DFT-HSE06 run on Ca3Ir2B (C2/c), (100) surface, 9.0 Å film finished: density of states within about 0.2 eV of the Fermi level = 0.430 states/eV per atom